First-principles data

[DFT-LDA] YGa3 in Pm-3m: shear modulus G = 45 GPa, modulus of elasticity = 114 GPa
[DFT (PBEsol)] CaBe2N2 in I4/mcm: shear modulus G = 67 GPa, modulus of elasticity = 168 GPa
[r2SCAN meta-GGA] Na4Mg3CdZn4Al4S16 in I-4: shear modulus G = 19 GPa, modulus of elasticity = 52 GPa
[r2SCAN meta-GGA] Mg4Zn4TeSe5S2 in I-42m: shear modulus G = 23 GPa, modulus of elasticity = 62 GPa
[r2SCAN+rVV10] Tl3Ga5O12 in Cm: shear modulus G = 49 GPa, modulus of elasticity = 132 GPa
[r2SCAN meta-GGA] Na2AlSi3ON5 in P31: shear modulus G = 107 GPa, modulus of elasticity = 267 GPa
[r2SCAN meta-GGA] TiW in Pm-3m: shear modulus G = 41 GPa, modulus of elasticity = 115 GPa
[DFT (PBEsol)] TaVCr in P4122: shear modulus G = 97 GPa, modulus of elasticity = 256 GPa
[r2SCAN meta-GGA] Hf2Ta2C3 in R-3m: shear modulus G = 183 GPa, modulus of elasticity = 443 GPa
[r2SCAN meta-GGA] Ho2RuPt in Fm-3m: shear modulus G = 36 GPa, modulus of elasticity = 99 GPa
[r2SCAN meta-GGA] Ca(BF4)2 in P4/nnc: shear modulus G = 18 GPa, modulus of elasticity = 44 GPa
[r2SCAN meta-GGA] Fe11Co7Al2 in P4/mmm: shear modulus G = 105 GPa, modulus of elasticity = 267 GPa